DFT results

When the band of the antisymmetric N-H stretch of hydrogen-bonded NH2 bonded to Si (one mode per cell) at the reacting site after the step N-H* + SiMe3(NMe2) → N-SiMe3* + HNMe2 on β-Si$_3$N$_4$(10$\bar{1}$0) functionalized with NH$_2$ at 4.5/nm² and NH at 4.5/nm² (1.3 nm² per periodic cell) is calculated with GGA-PBEsol (remark: not checked against measurements; the product may have lower forms; rough, from few k-points), the IR band intensity per simulation cell (sum over both field directions parallel to the surface) is 120 km/mol. We ran GGA-PBEsol on the band of the C-H stretch of CH3 bonded to Si (mixed with the antisymmetric C-H stretch of CH3 bonded to N; one mode per cell) at the reacting site after the step SiMe3(NMe2) → SiMe3* + NMe2* on clean β-Ga$_2$O$_3$(010) surface (1.4 nm² per periodic cell) (remark: not checked against measurements; the product may have lower forms) and found that its I$_{IR}$ per cell (E ⊥ surface) is 1.1 km/mol. We ran r2SCAN+rVV10 on the band of the O-H stretch of weakly hydrogen-bonded OH bonded to Si (the lower in wavenumber of 2 such; 2 modes per cell) at the reacting site before the step O-SiMe3* + Sn(NMe2)4 → O-Sn(NMe2)3* + SiMe3(NMe2) (earlier: SiMe3(NMe2) binds at O-H and loses NMe2 as HNMe2) on hydroxylated α-cristobalite SiO$_2$(101) (single silanols, 4.9 OH/nm²) (1.6 nm² per periodic cell) (remark: not checked against measurements) and found that its I$_{IR}$ per cell (E ⊥ surface) is 31 km/mol. When the band of the Ge-B stretch of BH2 bonded to Ge (one mode per cell) at the reacting site after the step BH3(g) → BH2* + H* (at two bonded surface atoms (bare Ge and bare Ge)) on otherwise H-covered Si(110) (1.3 nm² cell) is calculated with rev-vdW-DF2 (remark: not checked against measurements; the product may have lower forms), the I$_{IR}$ per cell (E ⊥ surface) is 1.1 km/mol. We ran GGA-PBEsol on the band of the O-H stretch of hydrogen-bonded OH bonded to two Hf (one mode per cell) at the reacting site after the step O-H* + O-MoO2Cl* → (O)2MoO2* + HCl (earlier: MoO2Cl2 binds at O-H and loses Cl as HCl) on hydroxylated m-HfO$_2$(001) (7.6 μ-OH per nm²) (1.1 nm² per periodic cell) (remark: not checked against measurements; the product may have lower forms; rough, from few k-points) and found that its IR band intensity per simulation cell (sum over both field directions parallel to the surface) is 3700 km/mol. When the band of the umbrella of GeH3 bonded to Ge (2 modes per cell) at the reacting site after the step Ge2H6(g) → GeH3* + GeH3* (at the two atoms of one dimer (bare Ge and bare Ge)) on otherwise hydrogen-saturated 2×1 germanium (001) surface (2.6 nm² per periodic cell) is calculated with GGA-PBEsol (remark: not checked against measurements; the product may have lower forms), the I$_{IR}$ per cell (E ⊥ surface) is 160 km/mol. When the band of the symmetric Ru-O stretch of O bonded to C and three Ru (mixed with the motion of the slab's own bonds; skeletal bend at Ru bonded to O and 9 Ru; one mode per cell) at the reacting site before the step OMe* → O* + CH3* (earlier: OMe is adsorbed alone) on clean Ru(0001) (1.0 nm² per periodic cell) is calculated with r2SCAN+rVV10 (remark: not checked against measurements), the I$_{IR}$ per cell (E ⊥ surface) is 0.8 km/mol. We ran GGA-PBEsol on the band of the C-H stretch of CH3 bonded to C (the lower in wavenumber of 2 such; one mode per cell) at the reacting site before the step Et* → CH2=CH2* + H* (earlier: Et is adsorbed alone) on clean Mo(110) (1.1 nm² per periodic cell) (remark: not checked against measurements) and found that its I$_{IR}$ per cell (E ⊥ surface) is 3.1 km/mol. When the band of the umbrella of CH3 bonded to Si (2 modes per cell) at the reacting site after the step SiMe3(NMe2) → SiMe3* + NMe2* on bare MgO(100) (1.4 nm² cell) is calculated with r2SCAN+rVV10 (remark: not checked against measurements; the product may have lower forms), the I$_{IR}$ per cell (E ⊥ surface) is 15 km/mol. We ran rev-vdW-DF2 on the band of the In-O stretch of O bonded to Ga, In and Sn (mixed with the Sn-O stretch of O bonded to Ga, In and Sn; one mode per cell) at the reacting site before the step O-SnMe3* + H2O → O-SnMe2(OH)* + CH4 (earlier: SnMe4 binds at O-H and loses Me as CH4) on amorphous InGaZnO$_4$ surface carrying 6.9 × 10¹⁴ OH/cm² (1.2 nm² per periodic cell) (remark: not checked against measurements; one small patch, and a learned potential made the glass) and found that its I$_{IR}$ per cell (E ⊥ surface) is 3.0 km/mol. When the band of the Si-H stretch of SiH bonded to three C (4 modes per cell) at the reacting site after the step Si-H* + Hf(NMe2)4 → Si-Hf(NMe2)3* + HNMe2 on 4H-SiC(0001) with 1 ML of H atop the surface Si atoms (1.0 nm² per periodic cell) is calculated with rev-vdW-DF2 (remark: not checked against measurements; the product may have lower forms), the I$_{IR}$ per cell (E ⊥ surface) is 77 km/mol.